{"formula": "V₅Te₄", "sg": "I4/m", "case": "+2.25% shear strain between [001] and [110]", "xc": "GGA-PBEsol", "near-Fermi-level density of states (DOS, window half-width ≈ 0.2 eV) [states/eV per atom]": 0.682, "spin polarization P close to the Fermi level [%]": -5.77, "max. atomic spin moment ms [Bohr magnetons]": 0.108, "strain-induced change in total energy [meV per atom]": 1.346, "stress in shear [GPa]": 0.963}
{"formula": "WIr₂Co", "sg": "I4/mmm", "case": "spins up-up-down-down", "xc": "MS1", "magnetic moment per atom [Bohr magnetons per atom]": 0.0}
{"formula": "C7H4Cl2O", "sg": "P21", "case": "at 4 GPa", "xc": "r²SCAN+D3(BJ)", "remark": "without LO-TO splitting", "maximum zone-center phonon frequency (no LO-TO splitting) [1/cm]": 3245}
{"formula": "2H-LiTaS₂", "case": "-1% uniaxial strain along [1-100]", "xc": "rSCAN", "calculated bandgap [eV]": 0.9}